Crystal, Space group, Case, Method, Remark, Specific surface energy [J m⁻²]
orthorhombic Ca2 O4 Pt1, #55, "(100) surface plane, film 8.6 angstroms in thickness", HSE06, -, 1.98
orthorhombic Mo1 Si1 Zr1, #62, "(100) surface plane, film 3.5 angstroms in thickness", PBEsol, -, 2.82
MnFe3Ni2, C2/m, "(001) surface, 15.6 Å film", MEAM (force field), -, 2.07
WC-type ZrSe, -, "(11-20) surface plane, film 21.2 angstroms in thickness", r²SCAN, -, 1.54
tetragonal Ag1 Mo1 Pt2, #123, "(110) surface plane, film 5.9 angstroms in thickness", PET-MAD-S 1.6 (machine-learned potential), -, 2.16
orthorhombic Mo1 Nb1 W2, #71, "(010) surface plane, film 6.7 angstroms in thickness", r²SCAN, -, 3.29
MnP-type zirconium monotelluride, -, "(110) surface plane, film 6.7 angstroms in thickness", HSE06, doubtful: it includes the strain energy of another functional's geometry, 1.03
hexagonal Al3 Ca3 Pt1 Sn2, #189, "(10-10) surface plane, film 18.8 angstroms in thickness", PET-MAD-S 1.6 (machine-learned potential), -, 0.92
Ag2Al, P21/m, "(010) surface, 6.0 Å film", r²SCAN, -, 1.02
hexagonal dihafnium selenide (Hf2Se), #194, "(0001) surface plane, film 12.2 angstroms in thickness", PBEsol, -, 2.55
tetragonal Ag4 La5 Sn1, #123, "(110) surface plane, film 10.5 angstroms in thickness", r²SCAN, -, 0.77
cubic Au1 Ni1 Sb1, #216, "(110) surface plane, film 8.5 angstroms in thickness", LDA, doubtful: it includes the strain energy of another functional's geometry, 1.16